Calculated properties

| crystal | space group | case | experiment | theory | result |
|---|---|---|---|---|---|
| CsS3Ta | P63/mmc | - | - | r²SCAN+rVV10 | net magnetic moment 0.00 μB/atom |
| Al2Hf3Mo | P-3m1 | - | - | r²SCAN | bulk modulus 142 GPa |
| Ni2GeO4 | Pnma | - | - | r²SCAN+U | net magnetic moment 0.00 μB/atom |
| CuTa5W8 | P4/mmm | - | - | r²SCAN | density 17.76 g/cm³; energy above competing phases 54 meV/atom; cohesive energy 7.73 eV/atom; states at Fermi level 0.48 per eV per atom |
| Al2Cr3V3 | Ia-3d | - | - | r²SCAN | shear modulus 80 GPa; Young's modulus 190 GPa |
| Ga2LiPd (111) | Fm-3m | - | - | r²SCAN | surface energy 0.85 J/m2 |
| AlAsO6Sn | P312 | temperature: 300 | - | r²SCAN | lattice thermal conductivity in its best direction at 300 K by the Boltzmann equation in r2SCAN 31.54 W/(m K); mean lattice thermal conductivity with one isotope of each element at 300 K by the Boltzmann equation in r2SCAN 30.38 W/(m K); share of the heat-carrying phonons' scattering that is by four-phonon collisions at 300 K by the Boltzmann equation in r2SCAN 1.9 %; free path beyond which half of the heat is carried at 300 K by the Boltzmann equation in r2SCAN 97.1 nm; lattice thermal conductivity along a at 300 K by the Boltzmann equation in r2SCAN 28.65 W/(m K); lattice thermal conductivity along b at 300 K by the Boltzmann equation in r2SCAN 28.65 W/(m K) |
| N3WY (11-20) | R3c | - | - | r²SCAN | ionization energy 5.75 eV |
| Ba14CoHf12O42Ta | P3m1 | - | - | r²SCAN+rVV10 | density 8.18 g/cm³; energy above competing phases 15 meV/atom; cohesive energy 7.08 eV/atom |
| Ta5As4 | I4/m | (120) surface | - | r²SCAN | work function 3.90 eV |
| Br2Ga2MgSe2 | R-3m | - | - | r²SCAN+rVV10 | bulk modulus 27 GPa |
| Cl20FGeNb9O9 | P1 | - | - | G₀W₀@r²SCAN (with r²SCAN's spin-orbit coupling added) | calculated least direct gap by G0W0 with spin-orbit coupling 1.89 eV; calculated excess of the least direct gap over the band gap by G0W0 with spin-orbit coupling 0.00 eV |
| AgAl2P5 | I-42m | - | - | HSE06+D3 | net magnetic moment 0.00 μB/atom |
| In3Se4 | R-3m | - | - | r²SCAN+rVV10 | plasma frequency along a 4.05 eV; plasma frequency along b 4.05 eV; plasma frequency along c 1.21 eV; highest plasma frequency of any direction 4.05 eV |
| germanium telluride | P213 | NM calculation | GeTe (R3m): density = 6.2 g/cm³ (approximate), cohesive energy = 589 kJ/mol, or 3.05 eV per atom (heats of formation) | r²SCAN | density 6.03 g/cm³; cohesive energy 3.08 eV/atom |
| CsO6Sc2Ta | R-3 | - | - | r²SCAN | electronic permittivity by r2SCAN 3.17 |